Formula; Space group; Theory; Remark; Formation energy per atom [eV atom⁻¹]
CaCsSbCl₆; P312, no. 149; LDA; doubtful: it relaxed to a cell whose proportions differ from the given one's by over 8%; -1.96